At the DFT-r2SCAN level, Mg3Ni20B6 (Fm-3m, cubic) shows a formation energy of -0.29 eV/atom.
According to DFT-r2SCAN, SrCa(O2)2 (C2, monoclinic) has a formation energy of -2.12 eV/atom.
According to r2SCAN+rVV10, SrIn2P2 (P63/mmc, hexagonal) has a formation energy of -0.78 eV/atom.
According to DFT-r2SCAN, Ba4Nb9O16 (I4/mmm, tetragonal) has a formation energy of -2.76 eV/atom.
According to r2SCANh, V2RuOs2Te (I4/mmm, tetragonal) has a formation energy of -0.25 eV/atom.
According to DFT-r2SCAN, MoIr (Pmma, orthorhombic) has a formation energy of -0.33 eV/atom.
At the DFT-r2SCAN level, HgCd2ZnO4 (P3m1, trigonal) shows a formation energy of -1.07 eV/atom.
At the DFT-r2SCAN level, LaHoSiO4Te (Pbcm, orthorhombic) shows a formation energy of -3.19 eV/atom.
According to r2SCAN+rVV10, SrCaTeSe (P63mc) has a formation energy of -2.13 eV/atom.
At the DFT-r2SCAN level, CaLaPd2Sb (Imm2, orthorhombic) shows a formation energy of -1.00 eV/atom.
According to r2SCAN+rVV10, Ta2RuOs (Fm-3m, cubic) has a formation energy of -0.32 eV/atom.
According to HSE06+D3, zinc-blende beryllium selenide has a formation energy of -0.93 eV/atom.
According to DFT-r2SCAN, Mn4Sn3 (Pnma, orthorhombic) has a formation energy of -0.05 eV/atom.
At the DFT-r2SCAN level, AgTiTa6S14 (P63/m) shows a formation energy of -1.18 eV/atom.
According to DFT-r2SCAN, CsCa2W2ReO12 (C2/c, monoclinic) has a formation energy of -2.56 eV/atom.
According to DFT-r2SCAN, Rb3Bi2(PO4)3 (C2/c, monoclinic) has a formation energy of -2.18 eV/atom.